Calculated properties

Formula, Case, Functional, Remark, "Core-level F 1s binding energy (from the vacuum level of the adsorbate-free surface, calibrated to one measured line) [eV]"
"dimerized Si(100) (2×1) with a monolayer of H, one on each dimer atom", "F atom (bonded to Ta; F-Ta 1.84 Å) of intact adsorbed TaF5, at a coverage of 0.85/nm²", HSE06 ΔSCF on r2SCAN+rVV10 geometries, "its lab check passed, but had no case like this", 691.48
clean monoclinic HfO₂(1̄11) surface, "F atom (bonded to 3 Hf of the surface) of reacted ClF3 (split into ClF (on O) and 2 × F (on Hf)), at a coverage of 0.76/nm²", r2SCAN ΔSCF on r2SCAN+rVV10 geometries, "its lab check passed, but had no case like this; other products may be lower", 690.76
α-cristobalite SiO2(101) with 2.4 OSiMe3 and 2.4 OH per nm², "F atom (bonded to Si of the surface; accepting an H bond from O) of reacted SiF4 (split into CH3F3Si (with CH3 from the slab, with no bond to the surface) and F (on Si)), coverage 0.61 per nm²", PBEsol ΔSCF on r2SCAN+rVV10 geometries, "its lab check passed, but had no case like this; one of several forms of this termination; other products may be lower", 691.56
OH-terminated amorphous InGaZnO₄ (6.9 OH nm⁻²), "F atom (bonded to C; one of 6 alike) of intact adsorbed hexafluoroacetylacetone (enol), at a coverage of 0.86/nm²", HSE06 ΔSCF on r2SCAN+rVV10 geometries, "its lab check passed, but had no case like this; one small patch, and a learned potential made the glass; the surface is metastable, as it has a lower form; at best metastable, as a reacted form is lower; a bond of the surface opens", 693.21